[PBEsol] cesium thallium trichloride (CsTlCl3) (Fm-3m): E_f = -1.36 eV per atom
[PET-OMat-S (machine-learned potential)] Ge3Sb6SeS2Te9, ultrathin sheet: E_f = -0.13 eV per atom
[PET-OMAD-S (machine-learned potential)] NbScC2 (R-3m): E_f = -0.68 eV per atom
[vdW-DF] SnGe2O6 (C2): E_f = -1.44 eV per atom